Relaxed structures from a DFT study of interstitial O in GaN (P63mc)

They can include metastable forms, forms that only their symmetry keeps from distorting, and reference structures, such as a clean host or a free molecule. Many lattices were held, and may come from another functional. Learned potentials proposed many of the starting structures, and made any amorphous part.

A supercell with the defect (36 Ga, 36 N and 1 O atoms, charge -2), relaxed in r2SCAN:
73
Lattice="-7.9599 2.7574 5.1846 7.9599 -2.7574 5.1846 4.7759 8.2721 5.1846" pbc="T T T"
N 0.01 1.833 1.946
Ga -1.587 0.907 2.557
Ga 1.615 0.92 2.566
N -1.606 0.928 4.507
N 1.575 0.915 4.507
N -3.189 3.681 4.51
N -0.012 3.675 4.513
N 3.156 3.698 4.572
N 6.378 -2.006 4.667
N 4.629 1.007 4.663
Ga 4.83 -0.888 5.132
Ga -3.214 1.832 5.139
Ga -0.009 1.831 5.142
Ga 6.374 1.768 5.133
Ga -1.598 4.619 5.142
Ga 3.097 1.877 5.244
Ga 1.55 4.586 5.212
Ga 4.784 4.556 5.187
Ga 3.186 7.256 5.248
N -3.294 1.784 7.029
N 0.098 1.778 7.034
N -1.594 4.72 7.03
N 4.784 -0.918 7.12
N 6.379 1.831 7.122
N -4.748 4.592 7.142
N 4.766 4.583 7.141
N 7.953 4.571 7.129
N 6.334 7.34 7.128
N 0.022 7.367 7.13
N 3.176 1.858 7.189
N 1.559 4.579 7.164
N 3.175 7.304 7.192
Ga 4.781 0.923 7.743
Ga 7.979 0.922 7.747
Ga 7.936 6.421 7.746
Ga 1.602 0.908 7.777
Ga -1.594 1.036 7.825
Ga -3.095 3.63 7.819
Ga -0.096 3.62 7.826
Ga 3.157 3.687 7.807
Ga 6.366 3.661 7.754
Ga 9.572 3.704 7.802
Ga -4.752 6.418 7.806
Ga 1.575 6.405 7.808
Ga 4.772 6.417 7.802
Ga -1.586 6.464 7.755
Ga 0.015 9.194 7.751
O -1.599 2.765 8.601
N 1.589 0.915 9.734
N 6.383 3.71 9.694
N 9.536 3.654 9.75
N -1.584 6.407 9.716
N 7.975 6.445 9.708
N -3.176 9.146 9.736
N -0.03 9.173 9.691
N 3.23 3.691 9.755
N 4.785 6.446 9.751
N 1.617 6.462 9.757
N 0.157 3.749 9.852
Ga -0.036 1.857 10.335
Ga 3.193 1.836 10.378
Ga 1.678 4.64 10.442
Ga 4.807 4.606 10.385
Ga 7.973 4.612 10.362
Ga -0.003 7.34 10.363
Ga 3.195 7.395 10.393
Ga 6.389 7.368 10.36
Ga -1.606 10.103 10.36
N 4.772 4.629 12.335
N 6.382 7.34 12.313
N 3.185 7.397 12.343
N 1.638 4.619 12.383
Ga 4.764 6.465 12.968

A supercell with the defect (36 Ga, 36 N and 1 O atoms, charge -2), relaxed in HSE06:
73
Lattice="-7.9599 2.7574 5.1846 7.9599 -2.7574 5.1846 4.7759 8.2721 5.1846" pbc="T T T"
N 0.01 1.833 1.951
Ga -1.587 0.907 2.559
Ga 1.616 0.919 2.568
N -1.604 0.927 4.509
N 1.58 0.914 4.509
N -3.188 3.681 4.511
N -0.01 3.675 4.515
N 3.158 3.696 4.572
N 6.376 -1.997 4.669
N 4.639 1.001 4.665
Ga 4.826 -0.891 5.137
Ga -3.213 1.832 5.139
Ga -0.005 1.83 5.142
Ga 6.374 1.774 5.139
Ga -1.597 4.62 5.142
Ga 3.106 1.873 5.241
Ga 1.552 4.586 5.211
Ga 4.782 4.559 5.186
Ga 3.184 7.265 5.244
N -3.297 1.781 7.027
N 0.103 1.776 7.032
N -1.593 4.724 7.028
N 4.783 -0.918 7.126
N 6.379 1.832 7.128
N -4.75 4.592 7.143
N 4.766 4.584 7.142
N 7.952 4.571 7.13
N 6.333 7.34 7.129
N 0.021 7.368 7.131
N 3.178 1.856 7.187
N 1.561 4.58 7.164
N 3.175 7.306 7.191
Ga 4.782 0.923 7.745
Ga 7.979 0.922 7.749
Ga 7.936 6.42 7.746
Ga 1.603 0.908 7.774
Ga -1.594 1.04 7.822
Ga -3.091 3.627 7.816
Ga -0.099 3.618 7.823
Ga 3.157 3.685 7.805
Ga 6.365 3.663 7.755
Ga 9.572 3.703 7.8
Ga -4.753 6.419 7.804
Ga 1.575 6.406 7.806
Ga 4.771 6.418 7.8
Ga -1.586 6.464 7.753
Ga 0.013 9.194 7.753
O -1.598 2.764 8.581
N 1.591 0.915 9.734
N 6.381 3.711 9.695
N -1.586 6.411 9.717
N 7.973 6.443 9.71
N -3.178 9.15 9.737
N -0.03 9.174 9.693
N 3.227 3.691 9.755
N 9.536 3.655 9.75
N 4.784 6.446 9.751
N 1.615 6.46 9.757
N 0.148 3.746 9.854
Ga -0.033 1.856 10.339
Ga 3.194 1.836 10.378
Ga 1.671 4.637 10.439
Ga 4.803 4.606 10.383
Ga 7.972 4.611 10.362
Ga -0.004 7.341 10.363
Ga 3.193 7.393 10.393
Ga 6.388 7.367 10.359
Ga -1.606 10.104 10.361
N 4.772 4.629 12.335
N 6.382 7.339 12.314
N 3.184 7.394 12.343
N 1.636 4.618 12.381
Ga 4.764 6.464 12.967

A supercell with the defect (36 Ga, 36 N and 1 O atoms, charge -2), relaxed in PBEsol:
73
Lattice="-7.9599 2.7574 5.1846 7.9599 -2.7574 5.1846 4.7759 8.2721 5.1846" pbc="T T T"
N 0.009 1.833 1.946
Ga -1.587 0.908 2.558
Ga 1.614 0.921 2.566
N -1.606 0.928 4.508
N 1.575 0.915 4.507
N -3.188 3.681 4.51
N -0.011 3.675 4.514
N 3.156 3.698 4.572
N 6.377 -2.006 4.665
N 4.629 1.007 4.661
Ga 4.829 -0.889 5.131
Ga -3.214 1.832 5.14
Ga -0.008 1.83 5.143
Ga 6.374 1.768 5.133
Ga -1.598 4.619 5.142
Ga 3.096 1.877 5.245
Ga 1.551 4.586 5.211
Ga 4.784 4.556 5.186
Ga 3.185 7.256 5.248
N -3.293 1.785 7.03
N 0.097 1.778 7.035
N -1.594 4.718 7.031
N 4.784 -0.918 7.12
N 6.379 1.831 7.122
N -4.751 4.593 7.14
N 4.767 4.584 7.141
N 7.954 4.571 7.129
N 6.334 7.341 7.128
N 0.023 7.367 7.13
N 3.176 1.858 7.19
N 1.561 4.58 7.163
N 3.175 7.305 7.192
Ga 4.782 0.923 7.744
Ga 7.979 0.922 7.748
Ga 7.936 6.421 7.747
Ga 1.602 0.908 7.777
Ga -1.594 1.034 7.824
Ga -3.098 3.631 7.818
Ga -0.093 3.622 7.825
Ga 3.159 3.688 7.807
Ga 6.367 3.662 7.754
Ga 9.572 3.704 7.802
Ga -4.752 6.419 7.806
Ga 1.576 6.405 7.808
Ga 4.772 6.418 7.802
Ga -1.585 6.463 7.755
Ga 0.015 9.194 7.752
O -1.599 2.766 8.607
N 1.589 0.915 9.733
N 6.383 3.71 9.694
N 9.536 3.655 9.749
N -1.584 6.407 9.715
N 7.975 6.445 9.708
N -3.177 9.146 9.736
N -0.03 9.173 9.692
N 3.23 3.692 9.755
N 4.785 6.445 9.751
N 1.616 6.462 9.756
N 0.157 3.749 9.851
Ga -0.036 1.857 10.335
Ga 3.192 1.836 10.377
Ga 1.678 4.64 10.443
Ga 4.807 4.605 10.385
Ga 7.973 4.612 10.362
Ga -0.004 7.341 10.363
Ga 3.194 7.394 10.393
Ga 6.388 7.368 10.36
Ga -1.606 10.103 10.361
N 4.772 4.628 12.335
N 6.382 7.339 12.313
N 3.185 7.394 12.342
N 1.637 4.619 12.384
Ga 4.765 6.463 12.967

A supercell with the defect (36 Ga, 36 N and 1 O atoms, charge -2), relaxed in RPBE:
73
Lattice="-7.9599 2.7574 5.1846 7.9599 -2.7574 5.1846 4.7759 8.2721 5.1846" pbc="T T T"
N 0.008 1.834 1.941
Ga -1.587 0.907 2.551
Ga 1.612 0.922 2.563
N -1.61 0.929 4.503
N 1.567 0.917 4.505
N -3.19 3.682 4.506
N -0.015 3.675 4.51
N 3.153 3.702 4.573
N 6.378 -2.024 4.667
N 4.612 1.017 4.663
Ga 4.834 -0.885 5.123
Ga -3.214 1.834 5.137
Ga -0.016 1.832 5.141
Ga 6.375 1.76 5.124
Ga -1.6 4.617 5.14
Ga 3.081 1.884 5.25
Ga 4.787 4.549 5.186
Ga 1.545 4.586 5.21
Ga 3.187 7.241 5.252
N -3.287 1.789 7.031
N 0.09 1.782 7.036
N -1.594 4.711 7.032
N 4.784 -0.917 7.114
N 6.379 1.83 7.116
N -4.751 4.593 7.138
N 4.768 4.582 7.141
N 7.955 4.572 7.129
N 6.335 7.341 7.128
N 0.023 7.367 7.13
N 3.171 1.859 7.194
N 1.56 4.58 7.162
N 3.177 7.301 7.196
Ga 4.781 0.923 7.738
Ga 7.979 0.922 7.742
Ga 7.938 6.422 7.746
Ga 1.597 0.908 7.779
Ga -1.595 1.026 7.827
Ga -3.107 3.636 7.82
Ga -0.086 3.625 7.828
Ga 3.158 3.69 7.808
Ga 6.368 3.659 7.752
Ga 9.573 3.706 7.803
Ga -4.751 6.417 7.808
Ga 1.575 6.405 7.81
Ga 4.775 6.415 7.805
Ga -1.583 6.46 7.755
Ga 0.016 9.196 7.75
O -1.601 2.766 8.644
N 1.587 0.915 9.734
N 6.387 3.71 9.693
N 9.534 3.653 9.749
N -1.581 6.402 9.715
N 7.977 6.447 9.707
N -3.173 9.139 9.736
N -0.03 9.173 9.691
N 3.236 3.693 9.755
N 4.788 6.446 9.753
N 1.62 6.466 9.757
N 0.174 3.756 9.852
Ga -0.041 1.859 10.328
Ga 3.19 1.837 10.374
Ga 1.691 4.647 10.448
Ga 4.813 4.605 10.386
Ga 7.975 4.615 10.362
Ga -0.003 7.34 10.363
Ga 3.198 7.397 10.392
Ga 6.391 7.37 10.359
Ga -1.607 10.103 10.36
N 4.774 4.626 12.336
N 6.381 7.341 12.312
N 3.186 7.395 12.341
N 1.64 4.62 12.388
Ga 4.766 6.463 12.968
